Computed values

* Mo((CH3)3CN)2(N(CH3)2)2 adsorbed on Mo(110) precovered with 14.3 Al per nm², A = 1.75 nm²: rev-vdW-DF2 net Bader charge on the adsorbate -2.27 e, work function change on adsorption -0.91 eV, highest harmonic wavenumber of the adsorbate 3078 cm-1
* MoI4 adsorbed on the Si-terminated (112) surface of tetragonal MoSi2 precovered with Si at 16.9 nm⁻², A = 1.24 nm²: rev-vdW-DF2 (remark: the surface itself rearranges; the layer rearranges into a lower form than its reference; the layer has a lower arrangement that the search missed) net Bader charge on the adsorbate -0.74 e, work function change on adsorption 0.43 eV, highest harmonic wavenumber of the adsorbate 208 cm-1
* atomic N adsorbed on Al-terminated D023-ZrAl3(110): rev-vdW-DF2 net Bader charge on the adsorbate -2.15 e, work function change on adsorption (one adsorbate per 1.47 nm²) 0.01 eV, highest harmonic wavenumber of the adsorbate 850 cm-1
* atomic P adsorbed on Al-terminated Ni2Al3(10-11): rev-vdW-DF2 net Bader charge on the adsorbate -2.04 e, work function change on adsorption (one adsorbate per 1.21 nm²) 0.21 eV, highest harmonic wavenumber of the adsorbate 282 cm-1
* SiH3NMe2 on the bare RuO2(110) surface, molecular adsorbate, areal density 0.85 nm⁻²: r2SCAN+rVV10 (remark: the slab's magnetism is unchecked; the slab's magnetism is probably much exaggerated; at best metastable, as a reacted form is lower in r2SCAN+rVV10) net Bader charge on the adsorbate 0.29 e, work function change on adsorption -0.95 eV, magnitude of the adsorbate's Hirshfeld spin moment 0.00 μB
* Si(OEt)4 adsorbed on a free monolayer of WSe2, molecular adsorbate, areal density 0.66 nm⁻²: r2SCAN+rVV10 net Bader charge on the adsorbate -0.04 e, vacuum level shift on adsorption -0.49 eV
* Pt(111) with adsorbed SiHOC(CH3)(CHC(CH3)(O)): rev-vdW-DF2 net Bader charge on the adsorbate 0.97 e, work function change on adsorption (one adsorbate per 1.29 nm²) -0.97 eV, highest harmonic wavenumber of the adsorbate 3059 cm-1
* RhF4 adsorbate on RhSi(011) in the MnP structure type (axis setting b < a < c), Si-terminated and precovered with 7.6 F atoms per nm², A = 1.58 nm²: rev-vdW-DF2 (remark: the surface itself rearranges; an adsorbed state may be short-lived; the search may have missed a lower arrangement of the layer) net Bader charge on the adsorbate -2.05 e, work function change on adsorption -0.42 eV, highest harmonic wavenumber of the adsorbate 533 cm-1
* tmm adsorbed on Al-terminated NiAl(100), tmm: trimethylenemethane: rev-vdW-DF2 net Bader charge on the adsorbate -1.52 e, work function change on adsorption (one adsorbate per 1.0 nm²) -0.32 eV, highest harmonic wavenumber of the adsorbate 3070 cm-1
* SiCl4/Cl-covered δ-Ni2Si(100) (b < a < c, Ni-terminated, 5.7 Cl/nm²), A = 1.05 nm²: rev-vdW-DF2 net Bader charge on the adsorbate 0.04 e, work function change on adsorption -0.63 eV, highest harmonic wavenumber of the adsorbate 612 cm-1
* acetylacetone (enol) adsorbed on GaN(10-10), with one NH2 on each top Ga and one H on each top N, molecular adsorbate, areal density 1.01 nm⁻²: r2SCAN+rVV10 (remark: at best metastable, as a reacted form is lower in r2SCAN+rVV10) net Bader charge on the adsorbate -0.03 e, vacuum level shift on adsorption -0.65 eV
* AlI3 on Al/Sc-terminated Al3Sc(111) with 8.6 preadsorbed Cl atoms/nm², A = 1.16 nm²: rev-vdW-DF2 net Bader charge on the adsorbate 0.13 e, work function change on adsorption 0.49 eV, highest harmonic wavenumber of the adsorbate 393 cm-1